DFT results

We ran PBEsol+D3(BJ) on GaInSSe (space group P-6m2) and found that its mean electron mass is 0.10 electron masses.

We ran DFT-PBE on Al2In3P5 (space group R3m) and found that its mean electron mass is 0.11 electron masses.

We ran GFN1-xTB (tight binding) on SnSi5C6 (space group P3m1) and found that its mean electron mass is 0.83 electron masses.

When NbScPb2O6 (space group Amm2) is calculated with DFT (r2SCAN) (remark: doubtful), the mean electron mass is 0.89 electron masses.

We ran AM05 on AlCoO3 (space group R-3) and found that its mean electron mass is 1.66 electron masses.

We ran DFT (LDA) on CrWSe4 (space group P-6m2) and found that its mean electron mass is 1.39 electron masses.

When CdPbSSe (space group R3m) (+0.5% biaxial strain in the (11-20) plane) is calculated with DFT-PBE, the mean electron mass is 0.21 electron masses.

We ran DFT-PBE on Si2GeO6 (space group C222) (+2% equibiaxial strain in (001), other strain components zero) and found that its mean electron mass is 0.53 electron masses.

We ran DFT-PBE on ZrPbS3 (space group Pnma) (under biaxial strain of -3.6% in the (010) plane) and found that its mean electron mass is 0.82 electron masses.

When Al2Bi5LaO12 (space group Cm) is calculated with DFT (r2SCAN), the mean electron mass is 0.61 electron masses.

When In2S2Te (space group I4_1md) is calculated with optB86b-vdW, the mean electron mass is 0.22 electron masses.

When wurtzite MgTe (space group P63mc) is calculated with rSCAN, the mean electron mass is 0.19 electron masses.

We ran DFT (LDA) on TiZrPb2O6 (space group Pmm2) (remark: doubtful) and found that its mean electron mass is 0.86 electron masses.

When cubic perovskite TiBaO3 (+3% equibiaxial strain in (001), other strain components zero) is calculated with PBEsol+U, the mean electron mass is 0.65 electron masses. Experimentally, unstrained TiBaO3 (P4mm) has an electron mass of 6.5 m_e.

We ran DFT-PBE on R-Nb2O5 (space group C2/m) and found that its mean electron mass is 0.59 electron masses. Experiment gives Nb2O5 (phase not stated) an electron mass of 3 m_e (density-of-states).

We ran DFT (LDA) on Ge4Se3Te (space group Pm) (remark: doubtful) and found that its mean electron mass is 0.28 electron masses.

When PbSi5N8 (space group R-3m) is calculated with GFN1-xTB (tight binding), the mean electron mass is 0.29 electron masses.

When Ge2GaSbTe5 (space group Cm) is calculated with rSCAN (remark: doubtful: the gap is so narrow that the bands may be inverted), the mean electron mass is 0.15 electron masses.

When a two-dimensional structure of Bi5SbSeTe8 (biaxial in-plane strain ε = +2%) is calculated with DFT (r2SCAN), the mean electron mass is 0.11 electron masses.

We ran DFT-PBEsol on TaLaO4 (space group P-4m2) and found that its mean electron mass is 0.82 electron masses.

When MgPb2S2Se (space group P3m1) is calculated with DFT-PBEsol, the mean electron mass is 0.25 electron masses.

We ran rSCAN on SrC2-II (-3% strain along the [001] axis, no transverse cell relaxation) and found that its mean electron mass is 0.50 electron masses.

We ran PW91+U on Mg3NCl3 (space group Pm-3m) and found that its mean electron mass is 0.24 electron masses.

When a two-dimensional structure of GeSb2SeTe3 is calculated with DFT-PBE (remark: doubtful: the gap is so narrow that the bands may be inverted), the mean electron mass is 0.10 electron masses.

We ran DFT-PBE on Cd4S3Se (space group P-43m) and found that its mean electron mass is 0.10 electron masses.

We ran PW91 on Cu2PbO2 (space group C2/c) and found that its mean electron mass is 0.40 electron masses.

We ran DFT-PBEsol on monoclinic NiP2 (space group C2/c) (under biaxial strain of +0.8% in the (100) plane) (remark: doubtful: the gap is so narrow that the bands may be inverted) and found that its mean electron mass is 0.08 electron masses.

When Hf3TiO8 (space group Amm2) is calculated with DFT (LDA) (remark: doubtful), the mean electron mass is 1.32 electron masses.

We ran WC on YGaO3 (space group R-3c) (on the lattice of YAlO3) and found that its mean electron mass is 0.58 electron masses.

We ran DFT-PBE on MoW2O9 (space group Cmmm) (remark: doubtful: the gap is so narrow that the bands may be inverted) and found that its mean electron mass is 0.23 electron masses.

When Ge5HfN8 (space group Pm) is calculated with rev-vdW-DF2, the mean electron mass is 0.26 electron masses.

We ran DFT (LDA) on a two-dimensional structure of BiSnSbTe4 (uniaxial strain of +3% in the sheet plane, transverse to the shortest primitive vector) and found that its mean electron mass is 0.10 electron masses.